First-principles data

When Cu on the In site in bixbyite In2O3 (Ia-3) (charge -1, spin 1/2, on the In site with 6 O at a mean 2.19 Å, about C2 symmetry, nucleus: In with 6 O at 2.11 to 2.22 Å, 3.4 Å from the atom with the most spin, mean of 2 alike) is calculated with PBEsol on HSE06 geometries, the quadrupolar coupling constant CQ of ¹¹⁵In is 140 MHz and the Voronoi atomic spin population ρ is -0.001 electrons.
We ran HSE06 on Mn on the Ga site in monoclinic InGaZnO4 (P2/m) (Ga and Zn ordered in rows, charge 0, spin 2, about Cs symmetry, nucleus: In with 6 O at 2.15 to 2.27 Å, 3.66 Å from the atom with the most spin) and found that its quadrupolar coupling constant CQ of ¹¹⁵In is 216 MHz, its EFG asymmetry parameter η is 0.54, its Voronoi atomic spin population ρ is 0.002 electrons, its l = 0 projected spin population in the atom's PAW sphere is 0.001 electrons and its p-orbital spin population in the atom's PAW sphere is 0.001 electrons.